Computed values

PBEsol gives a V_Ca[0] center (site 1 of 2) in CaZnGe [P-6m2] (36-atom cell, μi = μi(pure element)) an E_f of 3.07 eV.